Simulation summary

Q: What does HSE06 give for an As dopant on a N site adjacent to a N vacancy in α-GaN (charge 0, spin 1/2, about Cs symmetry, nucleus: Ga with 3 N at 1.94 to 1.99 Å, with the most spin, mean of 2 alike) (remark: the isotropic part lacks core polarization)?
A: The smallest-magnitude principal value of the ⁶⁹Ga hyperfine tensor is 712 MHz, the ⁶⁹Ga A-tensor eigenvalue of intermediate magnitude is 715 MHz and the gallium-69 hyperfine parameter along the principal axis of strongest coupling is 825 MHz.

Q: What does HSE06 give for an As vacancy adjacent to an interstitial H atom in zinc blende AsGa (charge +1, spin 1/2, about Cs symmetry, nucleus: Ga with 1 H at 1.60 Å and 3 As at 2.45 to 2.46 Å, 3.94 Å from the atom with the most spin) (remark: this charge is never the stable one; the isotropic part lacks core polarization)?
A: The smallest-magnitude principal value of the ⁶⁹Ga hyperfine tensor is 369 MHz, the ⁶⁹Ga A-tensor eigenvalue of intermediate magnitude is 371 MHz and the gallium-69 hyperfine parameter along the principal axis of strongest coupling is 407 MHz.

Task: estimate the HSE06 result for N on O's site next to Zn on Ga's site in InGaZnO4 (space group P2/m) (Ga and Zn ordered in rows, charge +1, spin 1/2, on the O site with 2 Ga and 2 Zn at a mean 1.99 Å, about Cs symmetry, nucleus: Ga with 3 O at 1.84 Å and 1 N at 1.88 Å, 1.88 Å from the atom with the most spin) (remark: this charge is never the stable one; the isotropic part lacks core polarization).
Answer: smallest-magnitude principal value of the ⁶⁹Ga hyperfine tensor -70.6 MHz, ⁶⁹Ga A-tensor eigenvalue of intermediate magnitude -76.4 MHz and gallium-69 hyperfine parameter along the principal axis of strongest coupling -77.8 MHz

Task: estimate the HSE06 result for a C dopant on an O site adjacent to a F dopant on an O site in monoclinic Ga₂O₃ (charge 0, spin 1/2, on the O site with 3 Ga at a mean 1.91 Å and the O site with 3 Ga at a mean 1.87 Å, about C1 symmetry, nucleus: Ga with 3 O at 1.87 to 1.91 Å and 1 C at 1.89 Å, 1.89 Å from the atom with the most spin) (remark: this charge is never the stable one; the isotropic part lacks core polarization).
Answer: smallest-magnitude principal value of the ⁶⁹Ga hyperfine tensor -168 MHz, ⁶⁹Ga A-tensor eigenvalue of intermediate magnitude -185 MHz and gallium-69 hyperfine parameter along the principal axis of strongest coupling -189 MHz

Task: estimate the HSE06 result for a B dopant on a Si site adjacent to a Ga dopant on a Si site in quartz (O₂Si) (space group P3₂21) (charge -1, spin 1/2, about C1 symmetry, nucleus: Ga with 4 O at 1.78 to 1.91 Å, part of the defect, 1.91 Å from the atom with the most spin) (remark: the isotropic part lacks core polarization).
Answer: smallest-magnitude principal value of the ⁶⁹Ga hyperfine tensor -72.8 MHz, ⁶⁹Ga A-tensor eigenvalue of intermediate magnitude -77.1 MHz and gallium-69 hyperfine parameter along the principal axis of strongest coupling -79.6 MHz

Q: What does HSE06 give for a P vacancy in zinc blende GaP (space group F4̄3m) (charge 0, spin 1/2, about Cs symmetry, nucleus: Ga with 3 P at 2.39 to 2.49 Å, 3.59 Å from the atom with the most spin) (remark: this charge is never the stable one; rough, as it's sensitive to the k-mesh; the isotropic part lacks core polarization)?
A: The smallest-magnitude principal value of the ⁶⁹Ga hyperfine tensor is 278 MHz, the ⁶⁹Ga A-tensor eigenvalue of intermediate magnitude is 279 MHz and the gallium-69 hyperfine parameter along the principal axis of strongest coupling is 323 MHz.